Within DFT-r2SCAN, a V_In⁰ center (site 2 of 2) in In₃N₆Sc₂Y (P4/mmm) (cell size N_atoms = 48) is found to have an average outward displacement of the defect's nearest neighbors of 0.120 Å and a largest atomic shift in the host crystal of 0.159 Å.
Within rVV10, a Cᵢ⁰ center in Ir₇Nb (Fm3̄m) (cell size N_atoms = 32) is found to have a mean density of states in a window of roughly ±0.4 eV centred on EF of 0.733 states/eV per atom.
An Au_Sb⁰ center (site 3 of 3) in AuLa₂Rh₃Sb₄ (P4̄m2) (cell size N_atoms = 30) was studied in r²SCAN+SOC, where its mean density of states in a window of roughly ±0.4 eV centred on EF equals 0.493 states/eV per atom.
Within HISS, Ag₇Au₂Ga₂ (110) (C2/m) (13.9 Å thick film) is found to have an electron work function of 4.3 eV.
Fe₂MnNi₂ (0001) (R3̄m) (4.0 Å thick film) was studied in DFT-r2SCAN, where its mean density of states in a window of roughly ±0.2 eV centred on EF equals 0.876 states/eV per atom, its spin polarisation in the vicinity of the Fermi level equals -67.89 % and its largest atomic spin magnetic moment equals 3.774 μ_B.
Within DFT-r2SCAN, the (110) surface of FeRh2In (Fm-3m) (4.4 Å film) is found to have an average nearest-neighbour interatomic distance of 2.544 Å, a distance between the top and bottom atomic planes of the slab of 2.859 Å and a smallest interatomic separation of 2.467 Å.
AlIn₄Sb₅ (I4̄m2) was studied in DFT-PBEsol, where its E_form equals -0.1 eV per atom.
Co₂Fe₂Mn (Fmmm) was studied in DFT-PBEsol, where its lowest zone-center optical phonon frequency (negative if imaginary) equals -55.06 cm^-1.
Within DFT-r2SCAN, a Zn_Pt center (next to 6 Y) in Ga₄Pt₁₃Y₆ (Im3̄m) (substituted fraction x = 1/26) is found to have a ΔE_sub of 2.6 eV.
Within optB88-vdW, a Pbᵢ⁰ center in Pb₆Se₃Sn₂Te₅ (Amm2) (relative to the pure elements, supercell of 32 atoms) (remark: doubtful: it includes the strain energy of another functional's geometry) is found to have a formation energy E_f of 3.0 eV.
Within DFT-r2SCAN, an Ir_Fe center in B20 iron monosilicide (substituted fraction x = 1/16) is found to have a lattice parameter along the a axis of 4.460 Å and a ⟨d⟩ from the doped site to its 13 NNs of 2.613 Å.
AlSbTi₄ (110) (C2/m) (3.4 Å thick film) was studied in DFT-r2SCAN, where its mean density of states in a window of roughly ±0.2 eV centred on EF equals 1.273 states/eV per atom.
Ir3CoSi2 (Pmc21) was studied in DFT-r2SCAN, where its mean density of states in a window of roughly ±0.4 eV centred on EF equals 0.510 states/eV per atom, its spin polarisation in the vicinity of the Fermi level equals -3.25 % and its largest atomic spin magnetic moment equals 1.532 μ_B.
Within DFT-r2SCAN, a Cuᵢ⁰ center in uraninite (urania) (cell size N_atoms = 24) (remark: doubtful) is found to have a mean density of states in a window of roughly ±0.4 eV centred on EF of 1.383 states/eV per atom and a spin polarisation in the vicinity of the Fermi level of 97.18 %.
Within PBEsol+DMFT, TiNiSi-type CoGeMn (001) (10.5 Å thick film) is found to have a calculated band gap of 0.0 eV.
C₄NSc₈ (R3̄m) was studied in DFT-PBEsol, where its bulk modulus K equals 110 GPa.
A Mo_Cr center (site 2 of 4) in Cr₈GaTa₃ (P3m1) (substituted fraction x = 1/24) was studied in DFT-HSE06 (remark: doubtful: it includes the strain energy of another functional's geometry), where its ΔE_sub equals -0.6 eV.
Within DFT-HSE06, Pb₄S₃Se (010) (P2₁/m) (4.2 Å thick film) is found to have an IP of 5.2 eV.
MgPb₂SnTe₄ (P1̄) was studied in PET-OMAD-S (machine-learned potential), where its mean atomic volume equals 31 Å³ per atom.
Within DFT-r2SCAN, BCMg₄ (P3m1) is found to have an E_form of 0.1 eV per atom.
The (010) surface of In3AlN2As2 (Cm) (9.1 Å film) was studied in optPBE-vdW (remark: doubtful: it includes the strain energy of another functional's geometry), where its surface energy γ equals 0.3 J/m2.
Within DFT-r2SCAN, Br₄Cl₂HfIn₂ (C2/m) is found to have an average electron effective mass of 1.43 m0.
Cu₂MgSc (101̄0) (P6₃/mmc) (11.4 Å thick film) was studied in DFT (LDA), where its electron work function equals 3.9 eV.
A Te_Ta center in gadolinium tantalate (P2/c) (substituted fraction x = 1/4) was studied in DFT-PBEsol, where its total spin moment ms of the cell equals 27 μ_B and its largest atomic spin magnetic moment equals 6.775 μ_B.